Computed values

H diffusion along the coincidence interface of Mo(110) with Si-terminated 3C-SiC(111), commensurate 6:5 interface supercell, rotated 19.5°, SiC strained 2.3%/0.2% | r2SCAN meta-GGA (remark: this method missed its lab check; an idealized interface) | segregation energy from its most stable site in bulk Mo (negative if bound) -0.75 eV
W diffusion along the Σ11 (332)[1-10] symmetric tilt grain boundary in bcc Mo | DFT (PBEsol) (remark: the same calculation in r2SCAN missed its lab check) | segregation energy from its most stable site in bulk Mo (negative if bound) 0.01 eV